[DFT-r2SCAN] tetragonal TiCuAl2 (#123): CIE 1976 lightness = 79, CIE a* = 0.00, CIELAB yellow-blue coordinate b* = -1, chroma in the CIE L*a*b* colour space = 2
[DFT-r2SCAN] Ba2Pd4ZnAs3 (P-4m2): CIE 1976 lightness = 74, CIE a* = 10, CIELAB yellow-blue coordinate b* = 20, chroma in the CIE L*a*b* colour space = 22
[DFT-r2SCAN] monoclinic Sc3Zr2S8 (#12): CIE 1976 lightness = 62, CIE a* = -4, CIELAB yellow-blue coordinate b* = -5, chroma in the CIE L*a*b* colour space = 6
[DFT-r2SCAN] Hf5PdSb3 (P63/mcm): CIE 1976 lightness = 78, CIE a* = -1, CIELAB yellow-blue coordinate b* = 7, chroma in the CIE L*a*b* colour space = 7
[DFT-r2SCAN] orthorhombic Ba3Au2Ge2 (#71): CIE 1976 lightness = 70, CIE a* = -3, CIELAB yellow-blue coordinate b* = 3, chroma in the CIE L*a*b* colour space = 4
[DFT-r2SCAN] RhPdIn2 (P4/mmm): CIE 1976 lightness = 70, CIE a* = 6, CIELAB yellow-blue coordinate b* = 2, chroma in the CIE L*a*b* colour space = 6
[DFT-r2SCAN] ScFePt6 (P4/mmm): CIE 1976 lightness = 84, CIE a* = -3, CIELAB yellow-blue coordinate b* = 1, chroma in the CIE L*a*b* colour space = 3
[DFT-r2SCAN] tetragonal SrY2Ag (#99): CIE 1976 lightness = 78, CIE a* = -1, CIELAB yellow-blue coordinate b* = 0.00, chroma in the CIE L*a*b* colour space = 1
[DFT-r2SCAN] tetragonal Sr2Ir4InSn3 (#115): CIE 1976 lightness = 79, CIE a* = -2, CIELAB yellow-blue coordinate b* = 5, chroma in the CIE L*a*b* colour space = 6
[DFT-r2SCAN] monoclinic Ni3PS (#11): CIE 1976 lightness = 76, CIE a* = 0.00, CIELAB yellow-blue coordinate b* = 7, chroma in the CIE L*a*b* colour space = 7
[DFT-r2SCAN] Sc6SnGe2Se3 (C2/m): CIE 1976 lightness = 71, CIE a* = 0.00, CIELAB yellow-blue coordinate b* = 3, chroma in the CIE L*a*b* colour space = 3
[DFT-r2SCAN] tetragonal Ta4CoNi (#124): CIE 1976 lightness = 80, CIE a* = 0.00, CIELAB yellow-blue coordinate b* = 2, chroma in the CIE L*a*b* colour space = 2
[DFT-r2SCAN] orthorhombic Cu2PtSi (#44): CIE 1976 lightness = 80, CIE a* = 1, CIELAB yellow-blue coordinate b* = 7, chroma in the CIE L*a*b* colour space = 7
[DFT-r2SCAN] tetragonal Sr2Ir3CuGa4 (#115): CIE 1976 lightness = 80, CIE a* = 1, CIELAB yellow-blue coordinate b* = 1, chroma in the CIE L*a*b* colour space = 2
[DFT-r2SCAN] ZrRu4Sn3 (I4/mmm): CIE 1976 lightness = 75, CIE a* = -2, CIELAB yellow-blue coordinate b* = 0.00, chroma in the CIE L*a*b* colour space = 2
[DFT-r2SCAN] hexagonal TiTaCAs (#187): CIE 1976 lightness = 76, CIE a* = 3, CIELAB yellow-blue coordinate b* = 2, chroma in the CIE L*a*b* colour space = 4
[DFT-r2SCAN] trigonal Nb3C2 (#164): CIE 1976 lightness = 80, CIE a* = -1, CIELAB yellow-blue coordinate b* = 5, chroma in the CIE L*a*b* colour space = 5
[DFT-r2SCAN] hexagonal SrGaGe (#194): CIE 1976 lightness = 71, CIE a* = 0.00, CIELAB yellow-blue coordinate b* = -1, chroma in the CIE L*a*b* colour space = 1
[DFT-r2SCAN] monoclinic Pd6AuSb2 (#12): CIE 1976 lightness = 78, CIE a* = 1, CIELAB yellow-blue coordinate b* = 5, chroma in the CIE L*a*b* colour space = 5
[DFT-r2SCAN] rhombohedral Sr2Zn15In2 (#166): CIE 1976 lightness = 89, CIE a* = 1, CIELAB yellow-blue coordinate b* = -1, chroma in the CIE L*a*b* colour space = 1
[DFT-r2SCAN] monoclinic PdSeS (#12): CIE 1976 lightness = 72, CIE a* = -1, CIELAB yellow-blue coordinate b* = 4, chroma in the CIE L*a*b* colour space = 4
[DFT-r2SCAN] tetragonal Sc2MgTiN (#123): CIE 1976 lightness = 75, CIE a* = -4, CIELAB yellow-blue coordinate b* = 5, chroma in the CIE L*a*b* colour space = 6
[DFT-r2SCAN] tetragonal Y2Zn4GaAl3 (#115): CIE 1976 lightness = 81, CIE a* = -2, CIELAB yellow-blue coordinate b* = 2, chroma in the CIE L*a*b* colour space = 3
[DFT-r2SCAN] hexagonal Hf2Ta3Ru (#194): CIE 1976 lightness = 83, CIE a* = -1, CIELAB yellow-blue coordinate b* = 9, chroma in the CIE L*a*b* colour space = 9